formula  space group  system  functional  remark  result
Sb adatom on freestanding monolayer 1T-PtSe2  -  -  r2SCAN+rVV10  depends on the cell's size; not checked against measurements  E_form of the neutral state, Sb-rich limit (μ_Sb = bulk Sb) 1.56 eV
aqueous cleavage of the Si-O bond of Si(CH(CH3)2)(OH)2-OSiH3 (a cluster model of a low-k film or a silane's monolayer) by HF2⁻  -  plus 3 explicit H2O, etchant conc. 1 M, proceeding associatively  ωB97M-V/SMD//B3LYP-D4  this method missed its lab check; the change with temperature is unreliable  Gibbs free energy barrier at 80 °C (largest rise from the reactants or any preceding minimum) 74.5 kJ/mol; base-10 logarithm of the per-bond Eyring rate in s⁻¹ at 80 °C and an etchant concentration of 1 mol L⁻¹ 1.9
amorphous mixed oxide of indium, gallium and zinc in the atomic proportions 5:1:3  -  O atom (bonded to 3 In at 2.04 to 2.14 Å), defect-free, melt-quenched sample 4  r2SCAN with semicore states  such values missed their lab check; a learned potential made the glass; the sign means little, as η is near 1  ¹⁷O QCC (C_Q) 4.23 MHz
am-Al2O3 with a surface F concentration of 7.2 at./nm²  -  C atom (bonded to O and Co; C-O 1.15 Å, C-Co 1.73 Å) of intact adsorbed CoCp(CO)2, 0.90 nm⁻² coverage  r2SCAN ΔSCF on r2SCAN+rVV10 geometries  its lab check passed, but had no case like this; one small patch, and a learned potential made the glass; the surface is metastable, as it has a lower form; a bond of the surface opens  C 1s XPS peak position on a binding-energy scale zeroed at the adsorbate-free surface's vacuum level and calibrated with one measured line 293.50 eV
adsorbed WCl5 on clean RuAl(110)  -  coverage 1.00 × 10¹⁴ cm⁻², molecular state  r2SCAN+rVV10  at best metastable, as a reacted form is lower in r2SCAN+rVV10  Bader net charge on the adsorbed molecule or its fragments -1.21 e; change in work function on adsorption (ΔΦ) 0.89 eV; absolute Hirshfeld spin moment of the adsorbate 1.23 μB
Si dangling bond (backed by two O and one Si) with added NH2 near the interface of SiO2 on Si(110)  -  1.4 Å deep in a-SiO2, measured from interface 1  r²SCAN  one site in one model; shallow levels aren't counted; a lower structure may be missing  charge state stable for all Fermi levels in the Si band gap 0.00 e
single adsorbed Ru atom at a B step on Ru(0001) with a triangular microfacet and an ordered Ag in every third edge site  -  -  r2SCAN+rVV10  this method missed its lab check on metal adatoms; the adatom is metastable, as it's lower once it enters or rearranges the surface; the program warned about an electronic state; functionals disagree on its spin; the slab's magnetism may be an artefact; the added element's arrangement is assumed  adsorption energy at the step foot, relative to the free atom (negative = bound) -5.819 eV
hexagonal zinc oxide (ZnO)  P63mc, #186  interstitial hydrogen at a prismatic stacking fault lying in the (11-20) plane, 1/2[1-101] shift, net charge +1 in units of the elementary charge  PBEsol on r2SCAN geometries  not checked against measurements  segregation energy at the lowest-energy site in the fault (negative = bound) -0.638 eV
CH3CNCH3 adsorbate on the Ni/Si-terminated NiSi(111) facet  -  -  r2SCAN+rVV10//rev-vdW-DF2  the same calculation in rev-vdW-DF2 missed its lab check  formation energy relative to CH4(g), NH3(g) and H2(g) 2.06 eV
aqueous Si(OH)3-CH2NH2  -  before any attack on the bond shown by the dash  B3LYP-D4/C-PCM  -  Si(central)–C(leaving) bond length 1.859 angstrom
a bilayer of H-MoSTe (S-Mo-Te from the bottom) on WSe2 in AbA AcA stacking  -  sites lettered from the bottom, anions in capitals, strained to a common lattice  r2SCAN+rVV10  not checked against measurements  energy relative to AbA BaB stacking 74.61 meV per unit cell; interlayer gap Δz between the interfacial atomic planes 3.733 angstrom; potential step (top vacuum minus bottom vacuum) 1450.2 mV
gas-phase reaction Nb(NtBu)(OiPr)3 → Nb(NtBu)(OiPr)2 + OiPr  -  -  a collision-limit estimate on ωB97M(2)//PBE0-D3(BJ)  not checked against measurements  log10(k∞,max/s⁻¹) at 200 °C -28.8; log10(k∞,max/s⁻¹) at 300 °C -20.0; log10(k∞,max/s⁻¹) at 400 °C -13.8
δ-Ni5Ga3  -  orientation-averaged, single crystal, fully diffuse surfaces, a < b  RPBE + a Boltzmann size-effect model  not checked against measurements; its bulk resistivity comes from a calculation that missed its lab check  electrical resistivity as a 5 nm thin film at 295 K 29.8 uOhm cm; electrical resistivity as a 10 nm thin film at 295 K 23.2 uOhm cm; electrical resistivity as a 20 nm thin film at 295 K 19.7 uOhm cm; electrical resistivity as a 50 nm thin film at 295 K 17.6 uOhm cm
initially clean bixbyite In2O3(111) after adsorption of 6.8 HBr/nm²  -  in-plane supercell area: 1.78 nm2  r2SCAN+rVV10  a rebuilt layer, which a real surface needn't reach  mean q_Bader(O) before modification, lifted surface O bonded to 1 added H atoms -1.26 e; mean q_Bader(O) after modification, lifted surface O bonded to 1 added H atoms -1.27 e; ⟨d(O–In)⟩ before modification (unbroken back bonds, lifted surface O bound to 1 added H) 2.146 angstrom; mean interatomic distance r(O–In) in the modified structure for intact back bonds of outward-displaced surface O coordinated by 1 added H 2.124 angstrom
TiBr4 adsorbed on hydroxylated monoclinic ZrO2(-111), with 4.5 bridging OH per nm²  -  coverage 0.75 per nm², intact  r2SCAN+rVV10  a bond of the surface opens  Bader net charge on the adsorbed molecule or its fragments -0.25 e; adsorption-induced vacuum level shift 1.12 eV
amorphous phase of InGaZnO4 (3 K/ps quench)  -  O atom (bonded to 2 Ga and 2 Zn at 1.87 to 2.07 Å), defect-free, melt-quenched sample 4  LAK on r2SCAN geometries  such values missed their lab check; a learned potential made the glass  ¹⁷O QCC (C_Q) 2.86 MHz
GeSi3  P-4m2  P on Si's site, an ordered alloy, on the 1c site with 4 Si neighbours at a mean 2.36 Å  r²SCAN  may be far off, from a poor partition  QTAIM charge of the P atom with the defect in the +1 charge state -1.57 e
Si36N22C28H54 model of a-SiCN:H at 39 at% H  -  reaction Si-N + CH3OH → Si-OCH3 + H-N of one molecule with one Si-N bond, mean from a sample of 3 typical bonds  rev-vdW-DF2 on r2SCAN+rVV10 geometries  barely checked against measurements; the glass is a bond-switching model; probably about 0.2 eV too low, to judge by coupled cluster on molecules; at some sites the attacked bond doesn't fully break  E(TS) − E(free molecule) − E(empty glass) 1.79 eV; activation energy relative to the molecule's lowest-energy state next to the bond 2.30 eV
pristine (0001) facet of Co  -  ordered monolayer of the alkyne C6H10 (R-C≡CH → RCC* + ½ H2, R = butyl), 3.81 molecules/nm², 1 per cell  rev-vdW-DF2  this kind of calculation missed its lab check  SAM thickness (uncoated surface's top atom to molecules' top atom, H atoms excluded) 5.1 angstrom
isolated neutral Mg–Kr atom pair  -  lowest state found, head-on (180° c.m. scattering), c.m. energies  scalar-relativistic MP2  not checked against measurements  apsis of the collision at 1 eV 2.439 angstrom; apsis of the collision at 3 eV 2.011 angstrom; apsis of the collision at 10 eV 1.631 angstrom; apsis of the collision at 30 eV 1.315 angstrom; apsis of the collision at 100 eV 0.964 angstrom; apsis of the collision at 300 eV 0.708 angstrom
clean (110) surface of tungsten  -  reaction SiMe3(NHSiMe3) → Si2C5H16N* + CH3* (SiMe3(NHSiMe3) = hexamethyldisilazane), 1.13 nm² periodic slab model  RPBE//r2SCAN+rVV10  r2SCAN+rVV10 missed its lab check on barriers  surface reaction barrier starting from the adsorbed state 0.81 eV; E_TS − E(separated reactants) 1.89 eV
gaseous Si(OH)(OtBu)  -  name: (tert-butoxo)(hydroxo)silicon  binary-encounter-Bethe (BEB) theory on Hartree-Fock orbitals with an ωB97M-V threshold  not checked against measurements  total ionisation cross section σ_ion for 70 eV electrons 16.2 Å²; total ionisation cross section σ_ion for 100 eV electrons 16.0 Å²; total ionisation cross section σ_ion for 200 eV electrons 12.9 Å²; total ionisation cross section σ_ion for 500 eV electrons 7.67 Å²; total ionisation cross section σ_ion for 1000 eV electrons 4.67 Å²
As-site-doped InAs (F-43m) with 2.8×10²⁰ Ge atoms per cm³ (1.56% of that sublattice)  -  neutral dopants in a periodic supercell, lattice constants fixed at the undoped r2SCAN+rVV10 values, without SOC  r²SCAN  not checked against measurements  E_VBM − E_F of the pure host at equal hole concentration with a homogeneous compensating background charge 0.115 eV
aqueous oxidation of the Si-As bond of Si(OH)3-AsH2 (a cluster model of arsenic-doped silicon) by peracetic acid  -  3 additional explicit water molecules, 1 M etchant, stepwise oxidation, alternative to the lowest pathway found  PBE0-D3(BJ)/SMD//B3LYP-D4  this method missed its lab check  Gibbs free energy barrier at 25 °C (largest rise from the reactants or any preceding minimum) 66.4 kJ/mol
isolated neutral As–Sr atom pair  -  lowest-energy state found, ratio of the interatomic potential to the unscreened nuclear repulsion  scalar-relativistic r2SCAN  not checked against measurements  Coulomb screening factor for atoms 2.2 Å apart -1.47e-05; Coulomb screening factor for atoms 2.4 Å apart -0.000122
Cl-covered Si(001)-2×1  -  reaction GeH4(g) + Cl* → GeH3* + HCl(g) (exchange with a surface group; the two bonds swap partners) at a surface Ge atom next to Ge, 2.36 nm² cell  rev-vdW-DF2//r2SCAN+rVV10  not checked against measurements; includes a rearrangement after desorption  desorption energy of the gas-phase product -0.18 eV
gaseous SnEt4  -  -  PBE0-D3(BJ)  -  central-atom-to-ligand Sn-C distance 2.161 angstrom; IAO atomic charge at the Sn centre 1.11 e; net atomic charge of the central tin atom by Bader partitioning 1.55 e
vacant O site near the interface of orthorhombic-phase Hf0.5Zr0.5O2(100) on amorphous Al2O3  -  mixed Al/Hf/Zr coordination (2/1/1), 0.0 Å inside a-Al2O3 from interface 1  r²SCAN  one site in one model; one charge is only metastable; the glass itself may hold the carrier; a lower electronic state wasn't relaxed; the same calculation in HSE06 missed its lab check  (-1/-2) charge transition level above the VBM of orthorhombic Hf0.5Zr0.5O2 4.91 eV
amorphous Ta2O5 with 4.7 OH per nm²  -  bis(cyclopentadienyl)dimethylhafnium adsorbed, 1.27 nm² cell  transition-state theory on optB88-vdW//r2SCAN+rVV10  not checked against measurements; one patch of a glass that a learned potential made; the slab has a lower form  Arrhenius activation energy for molecular desorption (250 °C) 1.35 eV; log10 of the molecular desorption rate constant in s⁻¹ at 150 °C 2.6; log10 of the molecular desorption rate constant in s⁻¹ at 250 °C 5.7; log10 of the molecular desorption rate constant in s⁻¹ at 350 °C 7.7; log10 of the molecular desorption rate constant in s⁻¹ at 450 °C 9.2
gas-phase reaction SnMe3(CF3) → SnMe3 + CF3  -  -  a collision-limit estimate on CCSD(T)//PBE0-D3(BJ)  not checked against measurements  log10(k∞,max/s⁻¹) at 200 °C -13.8; log10(k∞,max/s⁻¹) at 300 °C -8.1; log10(k∞,max/s⁻¹) at 400 °C -4.0
gaseous CFBr2  -  name: dibromofluoromethyl radical  ωB97M-V//ωB97X-D3(BJ)  -  Br 4p character of the excess-electron orbital in the relaxed anion 39 %; C 2p character of the excess-electron orbital in the relaxed anion 31 %; C 2s character of the excess-electron orbital in the relaxed anion 21 %; F 2p character of the excess-electron orbital in the relaxed anion 7 %; root-mean-square orbital radius r_rms of the excess electron (relaxed anion) 1.9 angstrom
gaseous AsCl2(OtBu)  -  name: (tert-butoxy)dichloroarsine  ωB97M-V//ωB97X-D3(BJ)  not checked against measurements  vertical ionization potential 10.25 eV; EA_adiab 1.46 eV; anion VDE 3.40 eV